Calculated properties

DD-PBE0 on HSE06 geometries predicts that P on Si's site next to Ti on Si's site in 4H-SiC in P63mc (4H polytype, charge 0, spin 1/2, on the quasi-cubic site of Si and the quasi-cubic site of Si, about C1 symmetry, nucleus: Si with 4 C at 1.85 to 1.91 Å, 3.17 Å from the atom with the most spin) has a N↑ − N↓ in the atom's Voronoi cell of 0.013 electrons.
a mean-field microkinetic model on r²SCAN+rVV10//rev-vdW-DF2 (worse than guessing on published processes) gives thermal ALD of Ir on Ir(211) from Ir(acac)3, then SiH4 (doses: 10 Pa for 2 s then 100 Pa for 10 s, with 5 s purges, acac: acetylacetonate) (remark: this model missed its lab check; every site acts as a step edge in the model; the model has no sink for the precursor's carbon, so any that stays limits growth; no growth of Ir, with solid Ir3Si5 favoured; that may be false, as this functional puts deposition too far uphill) a net Ir GPC at 300 °C of 0.00 atoms/nm² and a net Ir GPC at 400 °C of 0.00 atoms/nm².
r²SCAN molecular dynamics gives one impact of a neutral 50 eV Ar atom on low-cristobalite SiO2(101) carrying 4.9 non-geminal silanols per nm², with 2.5 HF per nm² added (0 K slab, normal-incidence trajectory whose line lies 1.30 Å from O 1.1 Å under the top and 0.26 Å from Si 2.1 Å under the top, taken at the projectile's force maximum) (remark: one trajectory, not a mean) a net force on the projectile of 69.9 eV/Å, a projectile distance to the closest silicon atom of 1.42 Å, a projectile position along the inward surface normal, with the highest host atom as zero of 0.93 Å and a projectile kinetic energy of 10.23 eV.
DD-r²SCAN gives Cr on Ti's site in rutile TiO2 in P42/mnm (net spin 0 μB at charge +2 and 1 μB at charge +1) (remark: a lower electronic state was found; depends on the cell's size; the host also self-traps holes; such values missed their lab check) a vertical photoionization energy for hole emission from charge state +2 of 1.61 eV.